| Crystal | Symmetry | Theory | Remark | Electron effective mass m* [m_e] | experiment |
|---|---|---|---|---|---|
| monoclinic arsenic telluride (As2Te3) | C2/m, no. 12 | r2SCAN+rVV10 | doubtful | 0.15 | electron mass = 0.36 m_e (300 K) |